Calculated properties

When Ag2BaGeSe4 (I222, no. 23) is calculated with DFT (r2SCAN), the net magnetization is 0.00 Bohr magnetons per atom.

When potassium bismuth telluride (KBiTe2) (R-3m, no. 166) is calculated with r2SCAN+rVV10, the incompressibility is 30 GPa.